DFT results

* W-for-Si substitution at the (114)[1$\bar{1}$0] symmetric tilt grain boundary in WSi$_2$ with the C11b structure, on an Si site 1.9 Å from the boundary plane, one antisite atom per 0.82 nm²: r²SCAN (remark: not checked against measurements) E$_{seg}$ vs. substitutional solute in bulk WSi$_2$ (E$_{seg}$ < 0: segregation favored) -1.38 eV
* Al substituting for W at the coincidence interface of tetragonal WSi2(110) with N-terminated TiN(111), one solute atom per 0.71 nm², matched at 4:9 surface cells, rotated by 0.2°, TiN strained by 1.2% and 0.4%: r²SCAN (remark: not checked against measurements; an idealized interface, with no sites tried inside the TiN; the solute relaxes over 1 Å off that site) ΔE$_{seg}$ for the lowest-energy segregation site, bulk WSi$_2$ substitutional reference (negative = attractive) -4.53 eV
* P substituting for Si at the coincidence interface of tetragonal WSi$_2$(110) with Ta-terminated WC-type TaN(0001), solute on the most compressed Si site, one per 0.71 nm², 4:9 cell match, 0.2° rotation, TaN strain 3.1% and 2.3%: r²SCAN (remark: not checked against measurements; an idealized interface, with no sites tried inside the TaN) E$_{seg}$ vs. substitutional solute in bulk WSi$_2$ (E$_{seg}$ < 0: segregation favored) -0.10 eV
* Ru substituting for Si at the coincidence interface of tetragonal WSi2(110) with Si-terminated 3C-SiC(111), substituting on the most open Si site, one solute atom per 0.71 nm², matched at 4:9 surface cells, rotated by 0.2°, SiC strained by -1.7% and -2.5%: r²SCAN (remark: not checked against measurements; an idealized interface, with no sites tried inside the SiC) E$_{seg}$ vs. substitutional solute in bulk WSi$_2$ (E$_{seg}$ < 0: segregation favored) -3.28 eV